- reaction of H3O⁺(aq) with the GeO2 model cluster Ge(OH)3-OGeH3 that hydrolyzes the Ge–O bond, 3 additional explicit water molecules, 1 M etchant, associative mechanism: ωB97M-V/SMD//B3LYP-D4 (remark: this method missed its lab check; the change with temperature is unreliable; probably too high, as the hydronium must stay beside the bond) Gibbs energy barrier at 80 °C (largest rise from the reactants or any minimum reached first) 66.7 kJ/mol, log10 of the Eyring rate per bond in s⁻¹ (80 °C, 1 mol/L of etchant) 3.0, Gibbs energy barrier at 160 °C (largest rise from the reactants or any minimum reached first) 85.0 kJ/mol, log10 of the Eyring rate per bond in s⁻¹ (160 °C, 1 mol/L of etchant) 2.7
- amorphous In-Ga oxide (In:Ga = 1:5), O atom (of a hydroxyl; neighbours Ga at 1.83 Å (which has 4 O), Ga at 2.16 Å (4 O); H at 0.976 Å; 0.98 Å from the defect) at an O vacancy holding two H (charge +2; as one H on metal and a hydroxyl; the missing O was bonded to 3 Ga; nearest metals Ga at 2.0 Å, Ga at 2.2 Å, Ga at 2.6 Å, Ga at 3.2 Å and Ga at 3.4 Å): HSE06 on r2SCAN geometries (remark: such values missed their lab check; a learned potential made the glass; the sign means little, as η is near 1) quadrupole coupling C_Q of ¹⁷O 7.05 MHz, field-gradient asymmetry η 0.78
- bare W(110), Mo(CO)6 adsorbed on a full inhibitor layer of 1-hexyne (bound by BuCCH → C6H9* + ½ H2; 5.4 per nm²), less one molecule per cell,, 1.48 nm² cell, gas at 10 Pa: transition-state theory on r2SCAN+rVV10 (remark: not checked against measurements; its electronic state is in doubt; with estimated vibrations) log10 of the equilibrium fractional coverage by the intact molecule, ignoring reactions (250 °C) -8.7
- clean (0001) surface of ruthenium, Si atom (in C5H16NSi2; bonded to N and 2 C, and to Ru of the surface) of reacted SiMe3(NHSiMe3) (split into C5H16NSi2 (on Ru) and CH3 (on Ru)), adsorption density 0.99 nm⁻²: r2SCAN ΔSCF on r2SCAN+rVV10 geometries (remark: not checked against measurements; other products may be lower) core-level Si 2p3/2 binding-energy shift (relative to Si bonded to N and 3 C in gaseous SiMe3(NHSiMe3), after adding the adsorbate-free surface's work function) -0.73 eV, initial-state part of the Si 2p3/2 shift (relative to Si bonded to N and 3 C in gaseous SiMe3(NHSiMe3), after adding the adsorbate-free surface's work function) 1.87 eV, final-state (screening) part of the Si 2p3/2 shift (relative to Si bonded to N and 3 C in gaseous SiMe3(NHSiMe3), after adding the adsorbate-free surface's work function) -2.60 eV
- N on O's site in amorphous In-Ga-Zn oxide (In:Ga:Zn = 5:1:3), charge +1, as N bonded to an O, with O bonded to Ga at 1.98 Å, In at 2.33 Å, and N bonded to Zn at 1.97 Å, In at 2.19 Å, In at 2.29 Å: DFT-r2SCAN (remark: a learned potential made the glass) O-N bond length 1.550 Å, highest harmonic wavenumber of the defect's atoms, with the host held 696 cm-1, Bader charge of that O -0.95 e, Bader charge of that N -0.84 e
- amorphous indium-gallium oxide (2:1 In:Ga), In atom (bonded to 6 O; 3.56 Å from the defect) at interstitial H (charge -1; as H on metal; nearest metals In at 1.8 Å, In at 2.2 Å, In at 2.5 Å, In at 3.0 Å and In at 3.2 Å): DFT-r2SCAN (remark: not checked against measurements; a learned potential made the glass; usually not the lowest form at this charge; includes a lasting rearrangement of the glass; without the cell's charged background, about 0.2 eV higher per unit of positive charge; with the core hole its sign may differ) initial-state In 1s binding-energy shift (relative to its element's mean in the defect-free film) 0.35 eV, initial-state In 1s binding-energy shift (relative to the same atom without the defect) -0.03 eV
- InGaZnO4 (IGZO) in P2/m, Cr on the Ga site, cation-ordered phase, lowest-total-energy configuration at each defect charge: DFT-r2SCAN (remark: the supercell may bias an open shell's anisotropy; not checked against measurements) slope of the formation energy with tensile biaxial strain in the (001) plane (charge +1, Fermi level at the valence band top) 59 meV/%, slope of the formation energy with tensile strain under uniaxial stress along [100] (charge +1, Fermi level at the valence band top) 10 meV/%
- surface reaction Al(C2H5)2* + TiBr4* ⟶ Al(C2H5)2Br* + TiBr3* on the Al-terminated Al3Ti(110) slab: harmonic transition-state theory on optB88-vdW//rev-vdW-DF2 (remark: the same calculation in rev-vdW-DF2 missed its lab check on barriers; the program warned about an electronic state; a reactant or product has no intact minimum) log10 of the forward rate constant in s⁻¹ (200 °C, per site at unit coverages) 8.8, log10 of the forward rate constant in s⁻¹ (300 °C, per site at unit coverages) 9.4, log10 of the forward rate constant in s⁻¹ (400 °C, per site at unit coverages) 9.8
- otherwise hydrogen-covered silicon (001)-(2×1) surface, reaction CH3* + H* → CH4(g) (recombinative desorption) at neighbouring atoms of two dimers in one row (Si-CH3 and Si-H), 2.36 nm² surface cell: transition-state theory on rev-vdW-DF2//r2SCAN+rVV10 (remark: r2SCAN+rVV10 missed its lab check on barriers; a state with two lone dangling bonds may have a lower, spin-polarized form) log10 of the rate constant of crossing the barrier in s⁻¹ (400 °C) -7.7, log10 of the rate constant of crossing the barrier in s⁻¹ (600 °C) -2.9, log10 of the rate constant of crossing the barrier in s⁻¹ (800 °C) 0.2, log10 of the rate constant of crossing the barrier in s⁻¹ (1000 °C) 2.3
- polar orthorhombic (Pca21) HfO2 with Ca on 6.25% of the cation sites and Mo on 6.25% of the cation sites, stress-free, one quasi-random Hf28Ca2Mo2O64 cell: DFT-HSE06 (remark: not checked against measurements) calculated band gap (counting any defect levels) 3.40 eV
- the reaction CH3CHCH* → CH2CHCH* + H* on Si-terminated tetragonal MoSi2(112): optB88-vdW//rev-vdW-DF2 (remark: not checked against measurements) reaction energy (each species adsorbed separately) -0.28 eV
- gas-phase dissociative ionization e⁻ + Hdmae → (CH3)2NCHCH2OH⁺ + H + 2 e⁻, parent molecule: 2-dimethylaminoethanol: r2SCAN-D4//ωB97X-D3(BJ) thermochemical threshold energy at 0 K 9.11 eV
- free pair of neutral zinc and iridium atoms, lowest electronic state found, relative to the separated-atom limit: scalar-relativistic CCSD(T) (remark: not checked against measurements; lacks spin-orbit coupling, which matters here; less sure, as one determinant describes the pair poorly) interaction energy (1.3 Å apart) 42.51 eV, interaction energy (1.6 Å apart) 10.37 eV, interaction energy (1.8 Å apart) 3.036 eV
- amorphous Al2O3 with 7.2 OH per nm², reaction [C2H3O2]* + MoO2Cl2 → Cl* + [C2H3O2]MoO2Cl* at a full inhibitor layer of acetic acid (bound by AcOH + OH* → C2H3O2* + H2O; 5.4 per nm²), less one molecule per cell,, 1.11 nm² cell, gas at 10 Pa: transition-state theory on rev-vdW-DF2//r2SCAN+rVV10 (remark: not checked against measurements; one patch of a glass that a learned potential made; the reference layer relaxed to a lower form; the slab has a lower form; with estimated vibrations) log10 of the rate constant of the reaction from the adsorbed state in s⁻¹ (400 °C) 2.6
- coincidence interface of Rh(111) with N-terminated wurtzite AlN(000-1), 4:3 surface unit cells, twist angle 30°, in-plane strain in AlN of -0.1% and -0.1%: DFT-PBEsol (remark: not checked against measurements; an idealized interface) work of cleaving inside the Rh, leaving its interfacial layer attached 4.78 J/m²
- amorphous SiO2 with 4.1 OH/nm², band of the O-H stretch of OH bonded to Si (2 modes per cell) at the reacting site before the step O-H* + SiH2I2 → O-SiH2I* + HI, cell area 1.5 nm²: r2SCAN+rVV10 (remark: such values missed their lab check in r2SCAN+rVV10; one small patch, and a learned potential made the glass) harmonic wavenumber of the band's lowest mode 3831 cm-1, harmonic wavenumber of the band's highest mode 3861 cm-1, harmonic wavenumber (as seen by a field normal to the surface) 3859 cm-1, harmonic wavenumber (as seen by a field parallel to the surface) 3835 cm-1
- t-phase Hf0.5Zr0.5O2 (space group P42/nmc) with 37.5 cation% Ce, 0 GPa, Ce12Hf10Zr10O64 quasirandom supercell, single configuration: DFT-HSE06 (remark: not checked against measurements; the tetragonal cell is distorted, and is tetragonal only on average) shortest edge of the pseudocubic cell 5.201 Å, middle edge of the pseudocubic cell 5.216 Å, longest edge of the pseudocubic cell 5.309 Å
- CoSi (cobalt monosilicide) in P213, [110](001) slip, glide plane in the 1.28 Å interlayer gap: LDA on r2SCAN geometries (remark: not checked against measurements) unstable stacking fault energy (relaxed only along the normal) 2999 mJ/m²
- Ti2AlC in P63/mmc, B_{i} diffusion, transport along [001], the axis of lowest mobility: r2SCAN+rVV10 + harmonic transition-state theory on rescaled r2SCAN geometries and vibrations (remark: not checked against measurements) log10 of the diffusivity in m²/s (100 °C) -48.3, log10 of the diffusivity in m²/s (400 °C) -29.4, log10 of the diffusivity in m²/s (800 °C) -20.7, activation energy of diffusion (Arrhenius slope at 400 °C) 3.12 eV, log10 of the diffusion prefactor D0 in m²/s (400 °C) -6.1
- wurtzite GaN doped with 12.5% Sc on the cation sites, 0 GPa, Ga42Sc6N48 quasirandom supercell, single configuration: DFT (LDA) (remark: not checked against measurements) electromechanical coupling kt² 3.5 %
- free pair of neutral neon and gold atoms, lowest electronic state identified: scalar-relativistic r2SCAN highest occupied orbital energy (0.25 Å apart) -2.38 eV, highest occupied orbital energy (0.3 Å apart) -1.86 eV, highest occupied orbital energy (0.35 Å apart) -2.31 eV, highest occupied orbital energy (0.4 Å apart) -2.99 eV, highest occupied orbital energy (0.45 Å apart) -4.14 eV, highest occupied orbital energy (0.5 Å apart) -4.59 eV
- gaseous Nb(SiH3)Cl4⁻, doublet, anion of: tetrachloro(silyl)niobium: ωB97X-D3(BJ) Nb-Si distance 2.577 Å, shortest Nb-Cl distance (center to ligand) 2.321 Å, longest Nb-Cl distance (center to ligand) 2.403 Å, smallest Cl-Nb-Cl angle 91 degrees, largest Cl-Nb-Cl angle 174 degrees, smallest Cl-Nb-Si angle 84 degrees
- tetragonal-phase (P4mm) BaTiO3(001) with SrO-terminated SrRuO3(001) top and bottom contacts shorted together, 17 cation planes thick, ending in TiO2, cubic perovskite SrRuO3 strained to fit the film, abrupt single-domain model, with Zr in place of all the outermost cations at its top interface, polarized toward the top interface: LDA on r2SCAN+rVV10 geometries (remark: not checked against measurements) shift of the top interface's electron barrier from the stoichiometric interface's 0.18 eV
- loss of one H atom from adsorbed CH2CH to the Cu(111) surface, leaving C2H2* and H*: rev-vdW-DF2 (remark: this method missed its lab check) activation barrier from the adsorbed reactant 0.83 eV
- Si(CH3)3(OC(CH3)(CHC(CH3)(O))) on Mo(110): optB88-vdW//rev-vdW-DF2 (remark: the same calculation in rev-vdW-DF2 missed its lab check) adsorption energy (negative if bound) -3.40 eV, formation energy (against CH4(g), H2O(g), SiH4(g) and H2(g)) 2.13 eV
- adsorbate-free monoclinic HfO2(-111), one impact of a neutral 25 eV H atom, incident along the normal, aimed at a point 0.1 Å from the highest Hf atom, on a line that passes 1.69 Å from O at the top and 0.10 Å from Hf 0.9 Å below the top, slab at 0 K: RPBE molecular dynamics (remark: not checked against measurements; one trajectory, not a mean) kinetic energy of the reflected H 24.46 eV, share of its energy that the reflected H keeps 97.8 %
- cubic boron arsenide, F at an interstitial site, each chemical potential set to the energy per atom of the pure element: DFT-HSE06 (remark: a lower state may be missing; not checked against measurements) formation energy with Fermi level in mid gap 1.08 eV, most stable charge with Fermi level in mid gap 0.00 e, formation energy with Fermi level at valence band top (charge +1) 0.31 eV, formation energy with Fermi level at valence band top (charge 0) 1.08 eV, formation energy with Fermi level at valence band top (charge -1) 2.14 eV
- shorted MIM capacitor with a wurtzite Al0.67Sc0.33N(0001) dielectric and Al(111) electrodes, 8 cation planes thick, ordered alloy with zigzag chains of the rarer cation, fcc Al strained to fit the film, abrupt single-domain model, with 1/3 F added for each outermost cation at its top interface, at the top electrode: RPBE on r2SCAN+rVV10 geometries (remark: the same calculation in r2SCAN+rVV10 missed its lab check; an electrode reconstructed; includes any change in the interface's bonding) change in the electron barrier on polarization switching (pointing away from the electrode minus toward it) 0.94 eV
- silicon ad-atom on a free-standing single sheet of hexagonal BN: rev-vdW-DF2 (remark: the conduction band edge is a weakly bound state; such values missed their lab check) transition level below conduction band (+2/+1) 6.05 eV, transition level below conduction band (+1/0) 3.73 eV, transition level below conduction band (0/-1) 0.52 eV
- dissociation of Cu(CO)2⁺ into Cu(CO) and CO⁺ in the gas phase: ωB97M-V//ωB97X-D3(BJ) (remark: not checked against measurements) dissociation energy at 0 K 9.39 eV
- 180° domain wall on the (010) plane of Pca2_1 ZrO2, with the tetragonal pattern reversed and the polar layers shifted by half a cell, strained across the polar axis by +3% along a and 0% along b: r2SCAN+rVV10 (remark: not checked against measurements) calculated band gap (of a single domain, on the supercell's k-mesh) 4.37 eV, calculated band gap (with the walls, on the supercell's k-mesh) 4.18 eV, valence band edge relative to a single domain's 0.08 eV, conduction band edge relative to a single domain's -0.10 eV
- aqueous cleavage of the Si-O bond of C6H18O3Si3 (SMILES C[Si]1(C)O[Si](C)(C)[O:2][Si:1](C)(C)O1, between its mapped atoms) by water, direct mechanism in pure water, no adduct, 3 extra explicit H2O: LC-ωPBE-D3(BJ)/SMD//B3LYP-D4 (remark: this method missed its lab check) Gibbs energy of the reactant complex relative to the separated reactants (25 °C) 20.9 kJ/mol, Gibbs energy of the transition state relative to the separated reactants (Si-O forms, Si-O breaks and 4 H transfers, 25 °C) 140.8 kJ/mol, Gibbs energy of the product complex relative to the separated reactants (25 °C) 20.5 kJ/mol